Computed values

C4H5N3O5 [P-1], +1.5% biaxial strain in the (001) plane, other dimensions held / rVV10 / strain-induced change in total energy 0.769 meV per atom / avg. in-plane stress (+ = tension) 0.824 GPa
GeSe₂ [Fdd2, orthorhombic], (100) plane strained biaxially by -2.4% / DFT (PBEsol) / strain-induced change in total energy 4.899 meV per atom / avg. in-plane stress (+ = tension) -1.071 GPa
Mg2Ni2Al [Immm], +4.5% shear strain between [001] and [100] / EAM (force field) (remark: doubtful: it relaxed to a cell whose proportions differ from the given one's by over 8%) / strain-induced change in total energy 1.588 meV per atom / shear stress τ 0.644 GPa
TiWN₂ [P3m1, trigonal], uniaxially strained by +1.6% along [1-100], zero transverse strain / MACE-MPA-0 (machine-learned potential) (remark: doubtful: it relaxed to a cell whose proportions differ from the given one's by over 8%) / strain-induced change in total energy 2.106 meV per atom / uniaxial normal stress (compression negative) 3.482 GPa
CdGa₄Sb₄Se [R3m, rhombohedral], (0001) plane strained biaxially by +1.6% / DFT (r2SCAN) / strain-induced change in total energy 4.973 meV per atom / avg. in-plane stress (+ = tension) 1.771 GPa
C₄H₁₆Cl₆N₂Pt [Immm, orthorhombic], uniaxially strained by -2.4% along [100], zero transverse strain / r²SCAN+D3(BJ) / strain-induced change in total energy 0.580 meV per atom / uniaxial normal stress (compression negative) -0.635 GPa
A15 V₃Al, (001) plane strained biaxially by +1.5% / DFT (PBEsol) (remark: doubtful) / strain-induced change in total energy -3.424 meV per atom
ScSb3Se4Te2, sheet, +3% uniaxial strain in its plane, at right angles to a shortest lattice vector / MACE-MPA-0+D3(BJ) (machine-learned potential) / strain-induced change in total energy 4.246 meV per atom / 2D uniaxial stress σ (positive in tension) 1.570 N/m
SrCaO₂ [R-3m, rhombohedral], (0001) plane strained biaxially by +2%, remaining dimensions unchanged / PET-OMat-S+D3(BJ) (machine-learned potential) / strain-induced change in total energy 8.811 meV per atom / avg. in-plane stress (+ = tension) 4.372 GPa
CoPtCu₅ [R3m, rhombohedral], (0001) plane strained biaxially by +2.4%, remaining dimensions unchanged / EAM (force field) / strain-induced change in total energy 12.84 meV per atom / avg. in-plane stress (+ = tension) 6.612 GPa
SrCaMgPAs [Cmc2₁, orthorhombic], (100) plane strained biaxially by +3.6% / PET-OMAD-S+D3(BJ) (machine-learned potential) / strain-induced change in total energy 14.38 meV per atom / avg. in-plane stress (+ = tension) 2.599 GPa
Mg₆SnSiNF [F-43m, cubic], uniaxially strained by -1.6% along [111] / optB88-vdW / strain-induced change in total energy 1.811 meV per atom / uniaxial normal stress (compression negative) -1.625 GPa
Hg₆S₄SeTe [P3m1, trigonal], uniaxially strained by -3% along [11-20] / PET-OMat-S (machine-learned potential) / strain-induced change in total energy 3.122 meV per atom / uniaxial normal stress (compression negative) -1.105 GPa
Al₃N₂As [Cmc2₁, orthorhombic], (001) plane strained biaxially by +2.25% / PET-OMAD-S (machine-learned potential) / strain-induced change in total energy 12.35 meV per atom / avg. in-plane stress (+ = tension) 6.322 GPa
Ga₄Al₄Se₇S [P3m1, trigonal], (0001) plane strained biaxially by +1.5% / PET-MAD-S 1.6+D3(BJ) (machine-learned potential) / strain-induced change in total energy 4.035 meV per atom / avg. in-plane stress (+ = tension) 1.735 GPa
ZrTiTe4 [P2/m], +1.2% biaxial strain in the (100) plane / r²SCAN+D3(BJ) / strain-induced change in total energy 2.365 meV per atom / avg. in-plane stress (+ = tension) 1.144 GPa